| Crystal | Space group | Case | Method | Theoretical energy band gap [eV] |
|---|---|---|---|---|
| InBAs<sub>2</sub> | R3m, no. 160 | - | DFT-HSE06 | 0.00 |
| LiCaGe | P6<sub>3</sub>/mmc, no. 194 | lattice fixed to that of CaZnGe | DFT-r2SCAN | 0.00 |